Simulation summary

1. Si [No. 12], +3.6% uniaxial strain along [100], other dimensions held: optB88-vdW calculated lowest direct band-gap energy E_dir 0.712 eV; vs observed: unstrained Si (Fd-3m): smallest direct gap = 3.48 eV
2. ZrNBr, atomically thin sheet, +2% biaxial strain in its plane: RPBE IP 6.40 eV
3. tungsten rhenium selenide (WReSe4) [No. 187]: PBE N(E) within ~0.2 eV of E_F 0.531 states/eV per atom, spin polarization near the Fermi level 28.11 %, maximum local spin moment 0.535 μB
4. gold indium sulfide (AuInS2) [No. 156]: MACE-MPA-0 (machine-learned potential) K_0 32 GPa
5. Mn-Ni-Pd compound Mn2NiPd [No. 123]: optB86b-vdW total magnetic moment per atom 0.00 μ_B/atom
6. cubic perovskite SnPbO3 [No. 221]: PBE (remark: doubtful: it includes the strain energy of another functional's geometry) E_f -1.33 eV/atom
7. jadeite (AlNaSi2O6), -0.75% biaxial strain in the (001) plane: PBE harmonic mean of the directional hole effective masses 2.790 m0, strain energy per atom 1.099 meV/atom, avg. in-plane stress (+ = tension) -1.972 GPa
8. manganese cobalt gallium germanide (Mn2Co4GaGe) [No. 166]: PBEsol E_f -0.26 eV/atom